| Formula | System | Theory | Remark | Energy change on moving the solute from a substitutional site in bulk Mo to the most stable segregation site [eV] |
|---|---|---|---|---|
| bcc Mo symmetric tilt Σ9 (221)/[1-10] GB with In solute | Γ = 1/0.89 atoms/nm² | RPBE | the same calculation in r2SCAN missed its lab check | -1.27 |
| Si segregant at the O-terminated Mo(110)/SiO2(0001) coincidence interface (SiO2 as α-quartz) | areal solute density 1/1.19 nm⁻², commensurate 17:6 surface cells, θ = 4.7°, ε(SiO2) = -0.9%, -4.3% | PBEsol | not checked against measurements; an idealized interface, with no sites tried inside the SiO2; the partner has distorted | -0.65 |